crystal	system	method	remark	result
amorphous In-Ga mixed oxide with a molar In-to-Ga ratio of 3:1	In atom (bonded to 5 O at 2.01 to 2.24 Å), quenched, defect-free, sample ID 7	HSE06 on r2SCAN geometries	such values missed their lab check, which had only other elements; a learned potential made the glass; the sign means little, as η is near 1	nuclear quadrupole interaction constant C_Q(¹¹⁵In) 277 MHz
amorphous In-Zn mixed oxide with a molar In-to-Zn ratio of 1:2	In atom (bonded to 5 O; 3.61 Å from the defect) at an O vacancy (charge +2; the missing O was bonded to 2 In and 2 Zn; nearest metals Zn at 2.2 Å, In at 2.5 Å, In at 2.6 Å, Zn at 2.7 Å and Zn at 3.1 Å)	DFT-r2SCAN	such values missed their lab check, which had only other elements; a learned potential made the glass	nuclear quadrupole interaction constant C_Q(¹¹⁵In) -77 MHz; quadrupolar asymmetry parameter η_Q 0.52
amorphous In-Ga mixed oxide with a molar In-to-Ga ratio of 1:2	In atom (bonded to 4 O; to 5 O without the defect; 2.73 Å from the defect) at an O vacancy holding one H (charge +1; as H on metal; the missing O was bonded to 2 In and 1 Ga; nearest metals Ga at 1.9 Å, In at 2.7 Å, Ga at 3.0 Å, Ga at 3.2 Å and In at 3.2 Å)	DFT-r2SCAN	such values missed their lab check, which had only other elements; a learned potential made the glass; the sign means little, as η is near 1	nuclear quadrupole interaction constant C_Q(¹¹⁵In) 286 MHz; quadrupolar asymmetry parameter η_Q 0.96
amorphous In-Ga-Zn-O (In:Ga:Zn = 10:1:1)	In atom (bonded to 6 O; 3.81 Å from the defect) at interstitial H (charge -1; as H on metal; nearest metals Zn at 1.8 Å, In at 1.9 Å, In at 2.9 Å, In at 3.3 Å and In at 3.4 Å)	LAK on r2SCAN geometries	such values missed their lab check, which had only other elements; a learned potential made the glass; the structure isn't a minimum in HSE06; usually not the lowest form at this charge	nuclear quadrupole interaction constant C_Q(¹¹⁵In) 227 MHz
amorphous In-Ga-Zn-O (In:Ga:Zn = 3:2:1)	In atom (bonded to 5 O; to 6 O without the defect; 2.83 Å from the defect) at an O vacancy holding two H (charge +2; as one H on metal and a hydroxyl; the missing O was bonded to 2 In, 1 Ga and 1 Zn; nearest metals Zn at 1.8 Å, Ga at 1.9 Å, In at 2.8 Å, In at 2.8 Å and In at 3.2 Å)	LAK on r2SCAN geometries	such values missed their lab check, which had only other elements; a learned potential made the glass	nuclear quadrupole interaction constant C_Q(¹¹⁵In) 294 MHz
amorphous In-Ga mixed oxide with a molar In-to-Ga ratio of 1:1	In atom (bonded to 5 O at 2.08 to 2.22 Å), quenched, defect-free, sample ID 6	HSE06 on r2SCAN geometries	such values missed their lab check, which had only other elements; a learned potential made the glass	nuclear quadrupole interaction constant C_Q(¹¹⁵In) -121 MHz
amorphous In-Ga-Zn oxide (In:Ga:Zn = 3:1:1)	In atom (bonded to 6 O at 2.08 to 2.44 Å), defect-free, quenched sample 8	DFT-r2SCAN	such values missed their lab check, which had only other elements; a learned potential made the glass	nuclear quadrupole interaction constant C_Q(¹¹⁵In) -135 MHz; quadrupolar asymmetry parameter η_Q 0.79
amorphous In-Ga-Zn-O (In:Ga:Zn = 5:1:6)	In atom (with a share of the trapped electrons; neighbours O at 2.12, 2.15, 2.16, 2.22 and 2.52 Å; nearest metal Zn at 2.94 Å; 4.73 Å from the defect) at interstitial H (charge -1; as a hydroxyl; nearest metals In at 2.6 Å, In at 2.6 Å, In at 2.6 Å, Ga at 2.7 Å and Zn at 2.9 Å)	DFT-r2SCAN	such values missed their lab check, which had only other elements; a learned potential made the glass; it may ionize in a larger cell; metals trap two of the electrons, and in HSE06 such forms are almost never as stable as charge +1; includes a lasting rearrangement of the glass	nuclear quadrupole interaction constant C_Q(¹¹⁵In) 227 MHz; quadrupolar asymmetry parameter η_Q 0.80
amorphous In-Zn mixed oxide with a molar In-to-Zn ratio of 5:1	In atom (bonded to 6 O at 2.10 to 2.22 Å), quenched, defect-free, sample ID 3	DFT-r2SCAN	such values missed their lab check, which had only other elements; a learned potential made the glass	nuclear quadrupole interaction constant C_Q(¹¹⁵In) -148 MHz; quadrupolar asymmetry parameter η_Q 0.23
amorphous In-Zn mixed oxide with a molar In-to-Zn ratio of 2:1	In atom (bonded to 4 O; to 5 O without the defect; 3.18 Å from the defect) at interstitial H (charge -1; as a hydroxyl; nearest metals Zn at 2.4 Å, In at 2.5 Å, Zn at 2.6 Å, In at 2.8 Å and In at 3.1 Å)	HSE06 on r2SCAN geometries	such values missed their lab check, which had only other elements; a learned potential made the glass; metals trap two of the electrons, and in HSE06 such forms are almost never as stable as charge +1; includes a lasting rearrangement of the glass	nuclear quadrupole interaction constant C_Q(¹¹⁵In) -202 MHz
amorphous In-Ga-Zn oxide (In:Ga:Zn = 1:2:1)	In atom (bonded to 5 O; 2.63 Å from the defect) at interstitial H (charge +1; as a hydroxyl; nearest metals In at 2.6 Å, Zn at 2.7 Å, In at 2.8 Å, Zn at 2.9 Å and In at 3.0 Å)	DFT-r2SCAN	such values missed their lab check, which had only other elements; a learned potential made the glass; the sign means little, as η is near 1	nuclear quadrupole interaction constant C_Q(¹¹⁵In) 219 MHz; quadrupolar asymmetry parameter η_Q 0.97
amorphous In-Ga-Zn-O (In:Ga:Zn = 2:3:1)	In atom (bonded to 5 O; 3.87 Å from the defect) at an O vacancy (charge +2; the missing O was bonded to 2 Ga and 1 Zn; nearest metals Ga at 1.7 Å, Ga at 2.3 Å, Zn at 2.5 Å, Ga at 3.4 Å and Zn at 3.7 Å)	HSE06 on r2SCAN geometries	such values missed their lab check, which had only other elements; a learned potential made the glass; includes a lasting rearrangement of the glass; the sign means little, as η is near 1	nuclear quadrupole interaction constant C_Q(¹¹⁵In) -125 MHz
amorphous In-Ga-Zn oxide (In:Ga:Zn = 1:1:4)	In atom (bonded to 5 O; to 4 O without the defect; 3.18 Å from the defect) at an O vacancy holding one H (charge +1; as H on metal; the missing O was bonded to 1 In and 2 Zn; nearest metals Zn at 1.7 Å, Zn at 1.7 Å, Zn at 2.8 Å, In at 3.0 Å and In at 3.3 Å)	DFT-r2SCAN	such values missed their lab check, which had only other elements; a learned potential made the glass; includes a lasting rearrangement of the glass	nuclear quadrupole interaction constant C_Q(¹¹⁵In) 223 MHz; quadrupolar asymmetry parameter η_Q 0.49
amorphous In-Ga-Zn oxide (In:Ga:Zn = 2:1:3)	In atom (bonded to 6 O; 3.78 Å from the defect) at an O vacancy (charge +2; the missing O was bonded to 2 In and 2 Zn; nearest metals Zn at 2.1 Å, In at 2.3 Å, In at 2.3 Å, Zn at 2.4 Å and Zn at 3.5 Å)	HSE06 on r2SCAN geometries	such values missed their lab check, which had only other elements; a learned potential made the glass	nuclear quadrupole interaction constant C_Q(¹¹⁵In) 378 MHz
amorphous In-Ga mixed oxide with a molar In-to-Ga ratio of 2:1	In atom (neighbours O at 2.11, 2.12, 2.14 and 2.36 Å; H at 1.78 Å; nearest metal Ga at 3.04 Å; 1.78 Å from the defect) at interstitial H (charge -1; as H on metal; nearest metals In at 1.8 Å, In at 2.0 Å, Ga at 2.4 Å, Ga at 3.3 Å and Ga at 3.6 Å)	DFT-r2SCAN	such values missed their lab check, which had only other elements; a learned potential made the glass; usually not the lowest form at this charge	nuclear quadrupole interaction constant C_Q(¹¹⁵In) -212 MHz; quadrupolar asymmetry parameter η_Q 0.63
low-density a-InGaZnO₄ (ρ = 5.53 g/cm³)	In atom (bonded to 5 O; 3.73 Å from the defect) at an O vacancy holding one H (charge -1; as H on metal; the missing O was bonded to 3 In and 1 Zn; nearest metals Zn at 2.1 Å, In at 2.3 Å, In at 2.5 Å, In at 2.5 Å and In at 2.8 Å)	HSE06 on r2SCAN geometries	such values missed their lab check, which had only other elements; a learned potential made the glass; it may ionize in a larger cell; metals trap two of the electrons, and in HSE06 such forms are almost never as stable as charge +1	nuclear quadrupole interaction constant C_Q(¹¹⁵In) 123 MHz
amorphous In-Ga-Zn-O (In:Ga:Zn = 2:1:2)	In atom (bonded to 6 O at 2.04 to 2.30 Å), quenched, defect-free, sample ID 5	HSE06 on r2SCAN geometries	such values missed their lab check, which had only other elements; a learned potential made the glass	nuclear quadrupole interaction constant C_Q(¹¹⁵In) -154 MHz
amorphous In-Ga-Zn-O (In:Ga:Zn = 2:1:1)	In atom (bonded to 5 O; 2.79 Å from the defect) at an O vacancy with one H 2.3 Å away (charge -1; as H on metal; the missing O was bonded to 1 In and 2 Ga; the metals nearest to the vacant site are Ga at 1.7 Å, In at 1.7 Å, Ga at 2.2 Å, Zn at 3.2 Å and In at 3.2 Å)	DFT-r2SCAN	such values missed their lab check, which had only other elements; a learned potential made the glass; it may ionize in a larger cell; metals trap two of the electrons, and in HSE06 such forms are almost never as stable as charge +1	nuclear quadrupole interaction constant C_Q(¹¹⁵In) 248 MHz; quadrupolar asymmetry parameter η_Q 0.82
amorphous In-Ga-Zn oxide (In:Ga:Zn = 4:1:1)	In atom (neighbours O at 2.11, 2.15, 2.25, 2.30 and 2.55 Å; H at 1.80 Å; nearest metal In at 3.15 Å; 1.8 Å from the defect) at an O vacancy holding one H (charge -1; as H on metal; the missing O was bonded to 4 In; nearest metals In at 1.9 Å, In at 1.9 Å, In at 2.2 Å, In at 2.7 Å and In at 3.9 Å)	LAK on r2SCAN geometries	such values missed their lab check, which had only other elements; a learned potential made the glass; it may ionize in a larger cell; metals trap two of the electrons, and in HSE06 such forms are almost never as stable as charge +1	nuclear quadrupole interaction constant C_Q(¹¹⁵In) -297 MHz; quadrupolar asymmetry parameter η_Q 0.82
amorphous In-Zn mixed oxide with a molar In-to-Zn ratio of 1:1	In atom (bonded to 6 O at 2.14 to 2.37 Å), quenched, defect-free, sample ID 6	HSE06 on r2SCAN geometries	such values missed their lab check, which had only other elements; a learned potential made the glass	nuclear quadrupole interaction constant C_Q(¹¹⁵In) -116 MHz
In₂O₃ with an amorphous structure	In atom (bonded to 5 O at 2.05 to 2.21 Å), quenched, defect-free, sample ID 6	DFT-r2SCAN	such values missed their lab check, which had only other elements; a learned potential made the glass	nuclear quadrupole interaction constant C_Q(¹¹⁵In) -181 MHz; quadrupolar asymmetry parameter η_Q 0.76
amorphous In-Ga mixed oxide with a molar In-to-Ga ratio of 1:5	In atom (bonded to 6 O; to 5 O without the defect; 3.48 Å from the defect) at an O vacancy (charge +2; the missing O was bonded to 3 Ga; nearest metals Ga at 1.8 Å, Ga at 2.3 Å, Ga at 2.4 Å, Ga at 2.5 Å and In at 3.5 Å)	HSE06 on r2SCAN geometries	such values missed their lab check, which had only other elements; a learned potential made the glass	nuclear quadrupole interaction constant C_Q(¹¹⁵In) 197 MHz